Calculated properties

| formula | space group | theory | calculated density [g/cm^3] | ΔE vs. competing phases [meV/atom] | crystal binding energy relative to isolated atoms [eV per atom] |
|---|---|---|---|---|---|
| tetragonal Ag₂MgSiSe₄ | I4̄2m, #121 | r²SCAN+rVV10 | 4.89 | 54 | 3.54 |